Calculated properties

KNaMnH6 (I-4m2) by r²SCAN -> net magnetization 0.33 μB/atom
C4H12Cl2CuN20 (P4nc) by r2SCAN-L -> net magnetization 0.03 μB/atom
MnH2 (I4/mmm) by LDA (remark: not the ground state) -> net magnetization 0.00 μB/atom
LuFeNO (P4/mmm, tetragonal) by r²SCAN -> net magnetization 1.00 μB/atom
Ta2MnRu (P4/mmm, tetragonal) by LDA -> net magnetization 0.00 μB/atom
GdNiPb2 (P4/nmm, tetragonal), constrained to the GdNiSb2 lattice by PBEsol -> net magnetization 1.78 μB/atom
VNi2Te6 (C2/m, monoclinic), at 6 GPa by r2SCAN+D3(BJ) -> net magnetization 0.22 μB/atom
Sr3Ru2O7 (I4/mmm, tetragonal), biaxially strained by -2% in the (110) plane by r²SCAN -> net magnetization 0.34 μB/atom
FeV2InN (P4/mmm, tetragonal), moments aligned in the same direction by PBEsol -> net magnetization 0.36 μB/atom
FeAsO4 (C2, monoclinic) by mBEEF -> net magnetization 0.00 μB/atom
Pt4CoAl5 (P4/mmm), +3% shear strain between [001] and [100] by v2-sregTM -> net magnetization 0.08 μB/atom
MnRh2Pt6 (C2/m) by HISS (remark: not the ground state) -> net magnetization 1.07 μB/atom